1. the reaction CH3Cl* → CH3* + Cl* on Ni(111): optB88-vdW//rev-vdW-DF2 (remark: not checked against measurements) ΔE of reaction with adsorbates at infinite separation -1.35 eV
2. methyl-functionalized amorphous SiO<sub>2</sub> (model of SiOCH) with 2.8 Si-CH<sub>3</sub>/nm² and 1.4 OH/nm², reaction O-H* + Hf(MeCp)2Me(OMe) → O-Hf(MeCp)2(OMe)* + CH4 (Hf(MeCp)2Me(OMe) = methoxo(methyl)bis(methylcyclopentadienyl)hafnium), 1.45 nm² periodic slab model: ωB97M-V//r2SCAN+rVV10 (remark: not checked against measurements; one patch of a glass that a learned potential made; the slab may have a lower form) E(adsorbed products) − E(separated reactants) -2.74 eV, energy of the separated products relative to the separated reactants -2.54 eV, desorption energy of the gaseous by-product 0.20 eV
3. dissociation of adsorbed CH<sub>3</sub>N into adsorbed CH<sub>3</sub> and an adsorbed N atom on Ni-terminated δ-Ni<sub>2</sub>Si(100) (axes b < a < c): RPBE//rev-vdW-DF2 (remark: not checked against measurements) ΔE of reaction with adsorbates at infinite separation 0.55 eV
4. Rh(CH<sub>2</sub>CHCH)* dissociation to Rh* + CH<sub>2</sub>CHCH* over Al/Rh-terminated RhAl(110): r2SCAN+rVV10//rev-vdW-DF2 (remark: this method puts whole depositions too far uphill) ΔE of reaction with adsorbates at infinite separation 0.66 eV
5. amorphous Al2O3 with 7.2 OH per nm², reaction OH* + BuPO3H2 → O2P(OH)Bu* + H2O (BuPO3H2 = butylphosphonic acid), 1.11 nm² cell: r2SCAN+rVV10 (remark: not checked against measurements; one patch of a glass that a learned potential made; the path is probably at a poor site; the slab has a lower form) overall energy change from isolated reactants to isolated products (with annealing of the surface) -1.19 eV
6. reaction Rh(CH2CHCH2)3* + O* → Rh(CH2CHCH2)2* + CH2CHCH2O* on Rh(111) precovered with 5.7 CO per nm², periodic surface cell of 1.57 square nanometres: r2SCAN+rVV10//rev-vdW-DF2 (remark: this method puts whole depositions too far uphill; the slab's lower magnetic state isn't used) ΔE of reaction with adsorbates at infinite separation -1.64 eV
7. the reaction Ti(cyclo[CCHCHCHCH])* → Ti* + cyclo[CCHCHCHCH]* on Si-terminated C54-TiSi2(111): rev-vdW-DF2 (remark: this method puts whole depositions too far uphill; the surface itself rearranges) ΔE of reaction with adsorbates at infinite separation 1.42 eV
8. Si<sub>0.5</sub>Ge<sub>0.5</sub>(100)-(2×1) with its dimer atoms each bearing one H, etch step (*Ge)GeH3 + H(g) → *Ge• + GeH4(g) (H• breaking the last Ge-Ge back bond; once the site has reacted with 2 H2), in-plane supercell area: 1.22 nm2: rev-vdW-DF2//r2SCAN+rVV10 (remark: not checked against measurements; its electronic state is in doubt; one random arrangement of the alloy) ΔE from separated reactants to adsorbed products, prior to desorption -1.82 eV, product desorption energy 0.24 eV
9. the reaction cyclo[CCHCHCHCHCH]* → CHCHCHCHCHC* on Al-terminated γ-TiAl(110): RPBE//rev-vdW-DF2 (remark: not checked against measurements) ΔE of reaction with adsorbates at infinite separation 0.43 eV
10. amorphous Al3O3N, reaction Al-N + H2O → Al-OH + H-N of one molecule with one Al-N bond, at one 1.89 Å bond picked as typical, with the attacked Al bonded to 2 O and 2 N, and the leaving N to 4 Al at angles of 95°, 105° and 127° to the bond: PBE0-D3(BJ) on r2SCAN+rVV10 geometries (remark: the same calculation in r2SCAN+rVV10 missed its lab check on reaction energies; a learned potential made the glass; other bonds change too; the search is unsure in glasses with a metal; the molecule falls apart with no barrier; the attacked bond doesn't fully break) energy change on reaction, starting from the free gas and the gas-free glass (negative when favoured) 0.48 eV
11. surface decomposition of SiH<sub>2</sub>OH* to SiHOH* + H* on the Si termination of Mo<sub>3</sub>Si(110): r2SCAN+rVV10//rev-vdW-DF2 (remark: not checked against measurements) ΔE of reaction with adsorbates at infinite separation 0.13 eV
12. OSiO* dissociation to SiO* + O* on Si-terminated IrSi(011) (cell axes ordered b < a < c): RPBE//rev-vdW-DF2 (remark: not checked against measurements) ΔE of reaction with adsorbates at infinite separation 1.20 eV